DFT results

With PET-OMAD-S (machine-learned potential), we obtain for Al4BAs5 [R3m, rhombohedral] a single-crystal elastic constant C44 of 35.84 GPa, a ν_VRH of 0.275, a theoretical Vickers hardness (Hv, empirical model) of 6.010 GPa, a longitudinal wave velocity of the polycrystalline aggregate of 5.743 km s⁻¹, a S-wave velocity of the polycrystalline material of 3.199 km s⁻¹ and a Debye temperature ΘD from the average sound velocity of 384.0 K.
Calculations on Co2GaGe [Fm-3m, cubic] with HSE06 yield a single-crystal elastic constant C44 of 34.63 GPa, a maximum local spin moment of 1.096 Bohr magnetons, a ν_VRH of 0.371, a longitudinal wave velocity of the polycrystalline aggregate of 4.942 km s⁻¹, a S-wave velocity of the polycrystalline material of 2.236 km s⁻¹ and a Debye temperature ΘD from the average sound velocity of 328.9 K.
With PET-MAD-S 1.6 (machine-learned potential), we obtain for GeSi5C5Sn [P3m1, trigonal] a single-crystal elastic constant C44 of 94.75 GPa, a ν_VRH of 0.242, a theoretical Vickers hardness (Hv, empirical model) of 15.91 GPa, a longitudinal wave velocity of the polycrystalline aggregate of 8.503 km s⁻¹, a S-wave velocity of the polycrystalline material of 4.958 km s⁻¹ and a Debye temperature ΘD from the average sound velocity of 702.7 K.
Calculations on MgLu2HfO6 [R-3, rhombohedral] with MACE-MPA-0 (machine-learned potential) yield a single-crystal elastic constant C44 of 44.86 GPa, a ν_VRH of 0.241, a longitudinal wave velocity of the polycrystalline aggregate of 4.952 km s⁻¹, a S-wave velocity of the polycrystalline material of 2.893 km s⁻¹ and a Debye temperature ΘD from the average sound velocity of 408.3 K.
Calculations on CuAgZn2 [Fm-3m, cubic] with N12 yield a single-crystal elastic constant C44 of 58.64 GPa and a ν_VRH of 0.380.
With PET-OMAD-S+D3(BJ) (machine-learned potential), we obtain for ordered Hg0.2Cd0.8Se0.2Te0.8 [R3m, rhombohedral] a single-crystal elastic constant C44 of 10.20 GPa, a ν_VRH of 0.383, a longitudinal wave velocity of the polycrystalline aggregate of 3.122 km s⁻¹, a S-wave velocity of the polycrystalline material of 1.359 km s⁻¹ and a Debye temperature ΘD from the average sound velocity of 144.1 K.
With Stillinger-Weber (force field), we obtain for ordered Cd0.8Hg0.2Se [R3m, rhombohedral] a single-crystal elastic constant C44 of 25.83 GPa, a ν_VRH of 0.273, a longitudinal wave velocity of the polycrystalline aggregate of 3.816 km s⁻¹, a S-wave velocity of the polycrystalline material of 2.131 km s⁻¹ and a Debye temperature ΘD from the average sound velocity of 233.2 K.
With MACE-MPA-0 (machine-learned potential), we obtain for InAl4N3As2 [R3m, rhombohedral] a single-crystal elastic constant C44 of 34.97 GPa, a ν_VRH of 0.350, a theoretical Vickers hardness (Hv, empirical model) of 5.402 GPa, a longitudinal wave velocity of the polycrystalline aggregate of 5.983 km s⁻¹, a S-wave velocity of the polycrystalline material of 2.874 km s⁻¹ and a Debye temperature ΘD from the average sound velocity of 382.6 K.
With PET-MAD-S 1.6 (machine-learned potential), we obtain for HfTi5C3N3 [P4mm] a single-crystal elastic constant C44 of 147.3 GPa, a ν_VRH of 0.223, a longitudinal wave velocity of the polycrystalline aggregate of 8.457 km s⁻¹, a S-wave velocity of the polycrystalline material of 5.049 km s⁻¹ and a Debye temperature ΘD from the average sound velocity of 764.2 K.
Calculations on Sn2GeSi9 [P3m1, trigonal] with HSE06 yield a single-crystal elastic constant C44 of 44.22 GPa, a ν_VRH of 0.232, a theoretical Vickers hardness (Hv, empirical model) of 8.065 GPa, a longitudinal wave velocity of the polycrystalline aggregate of 6.642 km s⁻¹, a S-wave velocity of the polycrystalline material of 3.924 km s⁻¹ and a Debye temperature ΘD from the average sound velocity of 458.8 K.
Calculations on PdCuSbO [P4/nmm, tetragonal] with MACE-MPA-0 (machine-learned potential) yield a single-crystal elastic constant C44 of 9.97 GPa and a ν_VRH of 0.342.
Calculations on RbMgSb [P4/nmm, tetragonal] with PET-OMat-S+D3(BJ) (machine-learned potential) yield a single-crystal elastic constant C44 of 8.87 GPa, a ν_VRH of 0.258, a longitudinal wave velocity of the polycrystalline aggregate of 3.265 km s⁻¹, a S-wave velocity of the polycrystalline material of 1.863 km s⁻¹ and a Debye temperature ΘD from the average sound velocity of 192.5 K.
With SevenNet-l3i5+D3(BJ) (machine-learned potential), we obtain for AgZn2AlS4 [I-42m] a single-crystal elastic constant C44 of 30.97 GPa, a ν_VRH of 0.365, a longitudinal wave velocity of the polycrystalline aggregate of 5.130 km s⁻¹, a S-wave velocity of the polycrystalline material of 2.367 km s⁻¹ and a Debye temperature ΘD from the average sound velocity of 291.6 K.
With PET-OMAD-S (machine-learned potential), we obtain for Sr3Si5 [P-62m, hexagonal] a single-crystal elastic constant C44 of 37.47 GPa, a ν_VRH of 0.206, a longitudinal wave velocity of the polycrystalline aggregate of 5.125 km s⁻¹, a S-wave velocity of the polycrystalline material of 3.117 km s⁻¹ and a Debye temperature ΘD from the average sound velocity of 353.4 K.
With LDA, we obtain for AgGa3As2Se2 [P-4m2, tetragonal] a single-crystal elastic constant C44 of 33.37 GPa, a ν_VRH of 0.325, a longitudinal wave velocity of the polycrystalline aggregate of 4.398 km s⁻¹, a S-wave velocity of the polycrystalline material of 2.238 km s⁻¹ and a Debye temperature ΘD from the average sound velocity of 262.4 K.
With PET-MAD-S 1.6 (machine-learned potential), we obtain for KAlSiO4 [I-4, tetragonal] a single-crystal elastic constant C44 of 1.71 GPa and a ν_VRH of 0.394.